r2SCAN molecular dynamics run on initially bare β-Si3N4(10-10), then modified (added HF: 0.8 per nm²), recoil ejection of NH from the surface, 9.198 eV center-of-mass recoil of NH along the outward normal, with its N atom 2.06 Å below the highest atom and 2 N-Si bonds to the substrate, cell area 1.32 nm², T = 0 K, one trajectory finished: rise of the NH (at 91.62 fs) = 3.51 Å